Calculated properties

Compound; System; Functional; Remark; Result
tetragonal (P42/nmc) Hf0.5Zr0.5O2 doped with 9.38 at.% Si (cation basis); stress-free, one quasi-random Zr15Hf14Si3O64 cell; HSE06 hybrid DFT; "the same calculation in r2SCAN+rVV10 missed its lab check; the tetragonal cell is distorted, and is tetragonal only on average; the cell is held, and may deform if free"; "orientationally averaged static dielectric constant, clamped cell 37.8; lowest principal low-frequency permittivity at constant strain, electronic plus ionic 18.7; middle principal static relative permittivity at fixed strain 38.4; highest principal static k value at fixed strain 56.3"
barium-doped Hf0.5Zr0.5O2, monoclinic P21/c polymorph, 6.25% cation-site substitution, 3.12% of O sites vacant as compensation; stress-free, one quasi-random Hf15Zr15Ba2O62 cell; HSE06 hybrid DFT; -; "orientationally averaged static dielectric constant, clamped cell 18.9; lowest principal low-frequency permittivity at constant strain, electronic plus ionic 16.2; middle principal static relative permittivity at fixed strain 20.2; highest principal static k value at fixed strain 20.4"
perovskite SrTiO3:La,Li (1 La_Sr + 1 Li_Sr per 4 f.u.); lowest arrangement found, stress-free, space group Cm, pseudocubic axes a ≤ b ≤ c, single domain at 0 K and fixed strain; DFT-LDA; "the same calculation in r2SCAN+rVV10 missed its lab check; the cell is polar, so this may be a frozen ferroelectric's response; omits the quantum motion that keeps real SrTiO3 non-polar"; "average static dielectric constant 55.8; εs along a 75.4; static relative permittivity along the b axis 52.7; static dielectric constant along c 39.2"
Be-doped polar orthorhombic Hf0.5Zr0.5O2 (Pca2₁) with Be on 3.12% of cation sites and charge-compensating vacancies on 1.56% of O sites; (001) film at -2% biaxial strain, one quasi-random Zr16Hf15BeO63 cell; DFT-LDA; not checked against measurements; "orientationally averaged static dielectric constant, clamped cell 21.9; out-of-plane static relative permittivity of the film, strain-clamped 24.2; mean high-frequency relative permittivity 5.25; εaa(0) at fixed strain, a being the long axis 18.6; static dielectric tensor component ε22 at constant strain 22.8; polar-axis (c) static dielectric constant, strain-clamped 24.2"
HfO2 in the polar orthorhombic Pca2_1 structure with La replacing 6.25% and Al replacing 6.25% of the cations, charge-balanced by vacancies on 3.12% of the O sites; stress-free, one quasi-random Hf28La2Al2O62 cell; r2SCAN meta-GGA; the polar phase is strongly distorted; "orientationally averaged static dielectric constant, clamped cell 25.3; εaa(0) at fixed strain, a being the long axis 19.6; static dielectric tensor component ε22 at constant strain 25.5; polar-axis (c) static dielectric constant, strain-clamped 30.7"
perovskite-phase BaZrO3; (110) film at +2% biaxial strain, space group Ibam, pseudocubic axes a ≤ b, single domain at 0 K and fixed strain; r2SCAN+rVV10 with PBEsol's Born charges and ε∞; not checked against measurements; "average static dielectric constant 65.8; static εr perpendicular to the film surface 45.2; εs along a 54.0; static relative permittivity along the b axis 54.2; static dielectric constant along c 89.0"
ZrO2:La,Ti (P21/c monoclinic), La on 12.5% and Ti on 6.25% of cation sites, compensating vacancies on 3.12% of O sites; stress-free, one quasi-random Zr26La4Ti2O62 cell; r2SCAN+rVV10; -; "orientationally averaged static dielectric constant, clamped cell 23.1; lowest principal low-frequency permittivity at constant strain, electronic plus ionic 18.7; middle principal static relative permittivity at fixed strain 24.5; highest principal static k value at fixed strain 26.0"
Ti-substituted Hf0.5Zr0.5O2 (monoclinic, P21/c) with a Ti cation fraction of 18.8%; stress-free, one quasi-random Hf13Zr13Ti6O64 cell; DFT (PBEsol); -; "orientationally averaged static dielectric constant, clamped cell 22.1; lowest principal low-frequency permittivity at constant strain, electronic plus ionic 17.4; middle principal static relative permittivity at fixed strain 22.8; highest principal static k value at fixed strain 26.2"
rutile TiO2 with 1 Nd for Ti and 1 Ta for Ti in 8 formula units; lowest arrangement found, stress-free, space group P1, the ideal rutile cell's axes a ≤ b, single domain at 0 K and fixed strain; DFT (PBEsol); "the same calculation in r2SCAN+rVV10 missed its lab check; functionals give different forms of the rutile cell; functionals disagree over twofold along one direction; the cell is polar, so this may be a frozen ferroelectric's response; undoped rutile TiO2 comes out much too soft"; "average static dielectric constant 37.2; εs along a 31.7; static relative permittivity along the b axis 31.0; static dielectric constant along c 48.8"
P42/nmc tetragonal HfO2, Y on 6.25% of cation sites, compensating O vacancies on 1.56% of O sites; clamped to the polar phase's (001) plane at +3% biaxial strain, in its own lowest orientation, one quasi-random Hf30Y2O63 cell; r2SCAN meta-GGA; "the same calculation in r2SCAN+rVV10 missed its lab check; the tetragonal cell is distorted, and is tetragonal only on average"; "orientationally averaged static dielectric constant, clamped cell 26.4; strain-clamped static relative permittivity normal to the film, fourfold axis perpendicular to the film normal 27.8; lowest principal low-frequency permittivity at constant strain, electronic plus ionic 17.4; middle principal static relative permittivity at fixed strain 27.5; highest principal static k value at fixed strain 34.2"
Ba-doped polar orthorhombic ZrO2 (Pca2₁) with Ba on 3.12% of cation sites and charge-compensating vacancies on 1.56% of O sites; stress-free, one quasi-random Zr31BaO63 cell; DFT (PBEsol); -; "orientationally averaged static dielectric constant, clamped cell 26.7; εaa(0) at fixed strain, a being the long axis 23.2; static dielectric tensor component ε22 at constant strain 28.3; polar-axis (c) static dielectric constant, strain-clamped 28.5"
Hf0.5Zr0.5O2, tetragonal, S.G. P42/nmc, cation sites 6.25% Sc and 3.12% W; stress-free, one quasi-random Zr15Hf14Sc2WO64 cell; HSE06 hybrid DFT; the same calculation in r2SCAN+rVV10 missed its lab check; "orientationally averaged static dielectric constant, clamped cell 59.4; lowest principal low-frequency permittivity at constant strain, electronic plus ionic 19.4; middle principal static relative permittivity at fixed strain 64.7; highest principal static k value at fixed strain 94.0"
P42/nmc tetragonal Hf0.5Zr0.5O2, Gd on 6.25% of cation sites, compensating O vacancies on 1.56% of O sites; stress-free, one quasi-random Hf15Zr15Gd2O63 cell; r2SCAN meta-GGA; "the same calculation in r2SCAN+rVV10 missed its lab check; the tetragonal cell is distorted, and is tetragonal only on average; the cell is held, and may deform if free"; "orientationally averaged static dielectric constant, clamped cell 38.4; lowest principal low-frequency permittivity at constant strain, electronic plus ionic 21.7; middle principal static relative permittivity at fixed strain 43.0; highest principal static k value at fixed strain 50.6"
barium-doped ZrO2, monoclinic P21/c polymorph, 3.12% cation-site substitution, 1.56% of O sites vacant as compensation; clamped to the polar phase's (111) plane at +1% biaxial strain, in its own lowest orientation, one quasi-random Zr31BaO63 cell; r2SCAN meta-GGA; not checked against measurements; "orientationally averaged static dielectric constant, clamped cell 21.9; static ε^S33 in the film frame, long axis at ~55° and twofold axis at ~55° to the film normal, normal within the obtuse monoclinic angle 23.7; mean high-frequency relative permittivity 5.00; lowest principal low-frequency permittivity at constant strain, electronic plus ionic 19.1; middle principal static relative permittivity at fixed strain 22.7; highest principal static k value at fixed strain 23.9"
Mn-doped polar orthorhombic Hf0.5Zr0.5O2 (Pca2₁) with Mn on 3.12% of cation sites and charge-compensating vacancies on 1.56% of O sites; stress-free, one quasi-random Zr16Hf15MnO63 cell; HSE06 hybrid DFT; -; "orientationally averaged static dielectric constant, clamped cell 22.7; εaa(0) at fixed strain, a being the long axis 19.6; static dielectric tensor component ε22 at constant strain 24.0; polar-axis (c) static dielectric constant, strain-clamped 24.3"
Si-doped monoclinic HfO2 (space group P21/c), 6.25% of cation sites, with the dopants filling adjacent cation planes one after another normal to the b axis of the polar phase; stress-free, Hf30Si2O64 cell; HSE06 hybrid DFT; -; "orientationally averaged static dielectric constant, clamped cell 16.7; lowest principal low-frequency permittivity at constant strain, electronic plus ionic 14.2; middle principal static relative permittivity at fixed strain 17.0; highest principal static k value at fixed strain 19.0"
polar orthorhombic (Pca21) ZrO2 with Al on 3.12% of the cation sites, Sc on 3.12% of the cation sites and compensating vacancies on 1.56% of the O sites; stress-free, one quasi-random Zr30AlScO63 cell; DFT (PBEsol); -; "orientationally averaged static dielectric constant, clamped cell 27.3; εaa(0) at fixed strain, a being the long axis 23.3; static dielectric tensor component ε22 at constant strain 28.1; polar-axis (c) static dielectric constant, strain-clamped 30.6"
tetragonal (P42/nmc) Hf0.5Zr0.5O2 with Mg on 3.12% of the cation sites and compensating vacancies on 1.56% of the O sites; clamped to the polar phase's (001) plane at 0% biaxial strain, in its own lowest orientation, one quasi-random Zr16Hf15MgO63 cell; DFT (PBEsol); "the same calculation in r2SCAN+rVV10 missed its lab check; the cell is held, and may deform if free; linear only in small fields"; "orientationally averaged static dielectric constant, clamped cell 69.8; strain-clamped static relative permittivity normal to the film, fourfold axis perpendicular to the film normal 99.3; lowest principal low-frequency permittivity at constant strain, electronic plus ionic 19.9; middle principal static relative permittivity at fixed strain 79.5; highest principal static k value at fixed strain 109.9"
Ti-substituted ZrO2 (monoclinic, P21/c) with a Ti cation fraction of 12.5%; stress-free, one quasi-random Zr28Ti4O64 cell; HSE06 hybrid DFT; -; "orientationally averaged static dielectric constant, clamped cell 21.9; lowest principal low-frequency permittivity at constant strain, electronic plus ionic 17.2; middle principal static relative permittivity at fixed strain 23.0; highest principal static k value at fixed strain 25.5"
tetragonal (P42/nmc) HfO2 with Al on 12.5% of the cation sites and compensating vacancies on 3.12% of the O sites; clamped to the polar phase's (001) plane at -2% biaxial strain, in its own lowest orientation, one quasi-random Hf28Al4O62 cell; DFT-LDA; "the same calculation in r2SCAN+rVV10 missed its lab check; the tetragonal cell is distorted, and is tetragonal only on average"; "orientationally averaged static dielectric constant, clamped cell 23.7; static relative permittivity perpendicular to the film (constant strain, fourfold axis normal to the film) 18.6; lowest principal low-frequency permittivity at constant strain, electronic plus ionic 18.2; middle principal static relative permittivity at fixed strain 22.5; highest principal static k value at fixed strain 30.3"
tetragonal (P42/nmc) Hf0.5Zr0.5O2 co-doped with Gd on 12.5% and Ti on 6.25% of the cation sites, with compensating vacancies on 3.12% of the O sites; stress-free, one quasi-random Hf13Zr13Gd4Ti2O62 cell; r2SCAN meta-GGA; "the same calculation in r2SCAN+rVV10 missed its lab check; the tetragonal cell is distorted, and is tetragonal only on average"; "orientationally averaged static dielectric constant, clamped cell 32.6; lowest principal low-frequency permittivity at constant strain, electronic plus ionic 21.6; middle principal static relative permittivity at fixed strain 34.2; highest principal static k value at fixed strain 41.9"
tetragonal (P42/nmc) ZrO2 doped with 6.25 at.% Ge (cation basis); clamped to the polar phase's (111) plane at +2% biaxial strain, in its own lowest orientation, one quasi-random Zr30Ge2O64 cell; DFT (PBEsol); "the same calculation in r2SCAN+rVV10 missed its lab check; the tetragonal cell is distorted, and is tetragonal only on average"; "orientationally averaged static dielectric constant, clamped cell 37.3; static ε^S33 in the film frame, fourfold axis at ~55° to the film normal 29.7; lowest principal low-frequency permittivity at constant strain, electronic plus ionic 20.6; middle principal static relative permittivity at fixed strain 35.7; highest principal static k value at fixed strain 55.5"
P42/nmc tetragonal Hf0.5Zr0.5O2, Ca on 6.25% of cation sites, compensating O vacancies on 3.12% of O sites; clamped to the polar phase's (111) plane at 0% biaxial strain, in its own lowest orientation, one quasi-random Hf15Zr15Ca2O62 cell; r2SCAN meta-GGA; "the same calculation in r2SCAN+rVV10 missed its lab check; the tetragonal cell is distorted, and is tetragonal only on average"; "orientationally averaged static dielectric constant, clamped cell 33.1; static ε^S33 in the film frame, fourfold axis at ~55° to the film normal 33.0; lowest principal low-frequency permittivity at constant strain, electronic plus ionic 27.3; middle principal static relative permittivity at fixed strain 35.0; highest principal static k value at fixed strain 37.1"
HfO2 in the tetragonal P42/nmc phase; clamped to the polar phase's (101) plane at +3% biaxial strain, in its own lowest orientation; r2SCAN+rVV10; "this method missed its lab check; the tetragonal cell is distorted, and is tetragonal only on average"; "orientationally averaged static dielectric constant, clamped cell 25.2; static ε^S33 in the film frame, fourfold axis at ~45° to the film normal 23.1; lowest principal low-frequency permittivity at constant strain, electronic plus ionic 18.3; middle principal static relative permittivity at fixed strain 27.5; highest principal static k value at fixed strain 29.9"
rutile-structured TiO2 with 2 calcium substituted for titanium and 2 missing oxygen atoms per 8 formula units; lowest arrangement found, stress-free, space group Ima2, the ideal rutile cell's axes a ≤ b, single domain at 0 K and fixed strain; r2SCAN+rVV10 with PBEsol's Born charges and ε∞; "this method missed its lab check; the rutile cell is probably only metastable; the rutile cell is partly reconstructed; undoped rutile TiO2 comes out much too soft"; "average static dielectric constant 23.4; εs along a 19.9; static relative permittivity along the b axis 19.9; static dielectric constant along c 30.5"
monoclinic (P21/c) HfO2 with Sr on 3.12% of the cation sites and compensating vacancies on 1.56% of the O sites; clamped to the polar phase's (001) plane at 0% biaxial strain, in its own lowest orientation, one quasi-random Hf31SrO63 cell; DFT-LDA; not checked against measurements; "orientationally averaged static dielectric constant, clamped cell 17.5; static ε^S33 in the film frame, long axis along the normal and twofold axis in the plane 14.7; mean high-frequency relative permittivity 4.95; lowest principal low-frequency permittivity at constant strain, electronic plus ionic 14.4; middle principal static relative permittivity at fixed strain 18.7; highest principal static k value at fixed strain 19.3"
perovskite-phase LaAlO3; (001) film at -1% biaxial strain, space group I4/mcm, pseudocubic axes a ≤ b, single domain at 0 K and fixed strain; DFT (PBEsol); not checked against measurements; "average static dielectric constant 25.8; static εr perpendicular to the film surface 27.3; εs along a 25.1; static relative permittivity along the b axis 25.1; static dielectric constant along c 27.3"
rutile TiO2 with 2 Al for Ti and 1 O vacancy in 8 formula units; lowest arrangement found, (101) film strained 50% of the way to the lattice of MoO2, space group P1, the ideal rutile cell's axes, single domain at 0 K and fixed strain; DFT (PBEsol); "the same calculation in r2SCAN+rVV10 missed its lab check; the cell is polar, so this may be a frozen ferroelectric's response; undoped rutile TiO2 comes out much too soft"; "average static dielectric constant 49.7; static εr perpendicular to the film surface 71.6; εs along a 27.4; static relative permittivity along the b axis 29.7; static dielectric constant along c 92.1"
Hf0.5Zr0.5O2, tetragonal, S.G. P42/nmc, cation sites 6.25% Lu and 6.25% Ta; stress-free, one quasi-random Hf14Zr14Lu2Ta2O64 cell; DFT-LDA; "the same calculation in r2SCAN+rVV10 missed its lab check; linear only in small fields"; "orientationally averaged static dielectric constant, clamped cell 55.1; lowest principal low-frequency permittivity at constant strain, electronic plus ionic 22.5; middle principal static relative permittivity at fixed strain 64.0; highest principal static k value at fixed strain 78.6"
anatase TiO2 with 1 Ga for Ti and 1 Ta for Ti in 8 formula units; lowest arrangement found, stress-free, space group P-42m, the ideal anatase cell's axes a ≤ b, single domain at 0 K and fixed strain; DFT-LDA; the same calculation in r2SCAN+rVV10 missed its lab check; "average static dielectric constant 36.2; εs along a 42.9; static relative permittivity along the b axis 42.9; static dielectric constant along c 22.9"
orthorhombic Pca2₁ Hf0.5Zr0.5O2; (111) film at 0% biaxial strain, one quasi-random Hf16Zr16O64 cell; r2SCAN+rVV10; not checked against measurements; "orientationally averaged static dielectric constant, clamped cell 22.9; out-of-plane static relative permittivity of the film, strain-clamped 23.0; mean high-frequency relative permittivity 4.90; εaa(0) at fixed strain, a being the long axis 20.0; static dielectric tensor component ε22 at constant strain 24.8; polar-axis (c) static dielectric constant, strain-clamped 23.8"
polar orthorhombic (Pca21) ZrO2 with Y on 12.5% of the cation sites and compensating vacancies on 3.12% of the O sites; (001) film at +2% biaxial strain, one quasi-random Zr28Y4O62 cell; r2SCAN+rVV10; "not checked against measurements; a more distorted form of the stress-free polar phase is lower"; "orientationally averaged static dielectric constant, clamped cell 27.0; out-of-plane static relative permittivity of the film, strain-clamped 30.4; mean high-frequency relative permittivity 4.84; εaa(0) at fixed strain, a being the long axis 22.2; static dielectric tensor component ε22 at constant strain 28.3; polar-axis (c) static dielectric constant, strain-clamped 30.4"